Computed values

r²SCAN+rVV10 gives the reaction OH* + Si(OH)(OtBu)3 → C12H27O4Si* + H2O (Si(OH)(OtBu)3 = tris(tert-butoxy)(hydroxy)silane) on non-crystalline SiO2 with 4.1 surface OH groups per square nanometer (supercell area of 1.45 nm²) (remark: not checked against measurements; one patch of a glass that a learned potential made; the slab has a lower form) a ΔE, separated reactants → adsorbed products of -1.56 eV, a ΔE_rxn (separated reactants → separated products) of -0.79 eV, an overall reaction energy, separated reactants to separated products (annealed surface) of -0.90 eV and a by-product desorption energy of 0.77 eV.
DD-r²SCAN gives the H_i–N_i center in m-hafnium dioxide (total magnetic moment 0 μB for q = +2 and 1 μB for q = +1, metastable configuration at q = +2) (remark: a lower electronic state was found; one charge is never the lowest (negative U); such values missed their lab check) an E(q = +2, Req of q = +1) − E(q = +2, Req of q = +2) of 2.28 eV.